Computed values

Crystal, Space group, System, Theory, Remark, Surface formation energy [J/m2]
Cu2CdSiTe2S2(010) surface, "Fmm2, orthorhombic", -, r2SCAN+rVV10, -, 0.7
Cu2MgGeTeSe3(010) surface, "Cm, monoclinic", -, DFT (r2SCAN), -, 0.5
ScVO4, Cmcm, (111) surface, DFT (r2SCAN), -, 0.8
AgScS2(11-20) surface, "R3m, rhombohedral", -, r2SCAN+rVV10, -, 0.8
RaAs8(011) surface, "P-1, triclinic", -, DFT (r2SCAN), -, 0.5
Sc2Cu3Al5(021) surface, "Cmc2_1, orthorhombic", -, DFT (r2SCAN), -, 1.6
V6Ni16Si7 G-phase(100) surface, -, -, DFT (r2SCAN), -, 2.4
BiSc2O2(102) surface, "I4/mmm, tetragonal", -, DFT (r2SCAN), -, 0.8
Ba8P5Br(211) surface, "I-4, tetragonal", -, r2SCAN+rVV10, perhaps lowered by a distortion, 0.7
double perovskite La2MgMnO6(110) surface, -, -, r2SCAN+U, -, 1.5
Pm3Er, P63/mmc, (10-10) surface, DFT (r2SCAN), -, 1.0
Y2FeCrO6, P21/c, (010) surface, r2SCAN+U, -, 1.6
HfTi2Sn, Cmcm, (010) surface, DFT (r2SCAN), -, 1.6
strontium magnesium fluoride(010) surface, "Cmc2_1, orthorhombic", -, r2SCAN+rVV10, -, 0.6
Ti3GeO8, P2/m, (20-1) surface, DFT (r2SCAN), -, 0.8
In3Si23, Pm-3n, (110) surface, DFT (r2SCAN), perhaps lowered by a distortion, 1.0
Fe2Ge, P-62m, (20-21) surface, DFT (r2SCAN), -, 1.3
L12 Cu3Al(221) surface, "Pm-3m, cubic", -, DFT (r2SCAN), -, 1.7
Ta2Te3, C2/m, (20-1) surface, r2SCAN+rVV10, -, 0.2
Fe5Co4(310) surface, "I4/mmm, tetragonal", -, DFT (r2SCAN), -, 2.9
BaLa2PdO5(201) surface, "P4/mbm, tetragonal", -, DFT (r2SCAN), -, 1.3
Ag2MgSiTe4, I-4, (121) surface, r2SCAN+rVV10, may be polar, 0.5
YZr2N3, P-3m1, (10-12) surface, DFT (r2SCAN), -, 1.4
GeAs4O12, Pbcn, (001) surface, DFT (r2SCAN), -, 0.7
indium bismuthide(100) surface, "F-43m, cubic", -, r2SCAN+rVV10, -, 0.5
SrSn4(150) surface, "Cmcm, orthorhombic", -, DFT (r2SCAN), -, 0.4
copper tantalum telluride(100) surface, "P-43m, cubic", -, DFT (r2SCAN), may be polar, 0.5
MgAl2SiN4(102) surface, "I-42m, tetragonal", -, r2SCAN+rVV10, -, 2.6
Ca5Au3, I4/mcm, (001) surface, r2SCAN+rVV10, -, 0.7
Sn4S5, I4/m, (001) surface, r2SCAN+rVV10, -, 0.3
W2GaC(10-11) surface, "P6_3/mmc, hexagonal", -, DFT (r2SCAN), -, 1.8
CuAl3As2Te2(001) surface, "P-4m2, tetragonal", -, DFT (r2SCAN), may be polar, 1.0